- CGe8Si3 [P3m1]: PBEsol computed VBM–CBM gap 0.00 eV
- V$_4$CrCo$_3$ [P4/mmm], +1% (001) biaxial strain: SevenNet-l3i5 (machine-learned potential) cell volume per atom 12.1 A^3/atom
- Ti$_2$Sn [P6$_3$/mmc]: HSE03 c$_{44}$ 59.76 GPa, Poisson's ratio (Hill) 0.265, polycrystalline P-wave velocity 5.791 km/s, polycrystalline shear wave velocity 3.273 km/s, Debye temperature derived from elastic moduli 413.7 K
- GeS [F-43m]: r2SCAN+rVV10 ΔE relative to the B1 phase 362.0 meV/atom
- PuF$_3$ [P6$_3$/mmc]: r2SCAN maximum atom-resolved spin moment 4.992 μB
- C$_7$H$_5$NO$_5$ [P-1], -1.5% (001) biaxial strain: r2SCAN+D3(BJ) electron band mass 3.43 m0
- CaNiN [P4/mmm], -0.8% axial strain in the [001] direction: r2SCAN mean ε$_{trans}$ 0.124 %
- MnCu$_5$As [P4/mmm], at a pressure of 10 GPa: r2SCAN cell volume per atom 12.7 A^3/atom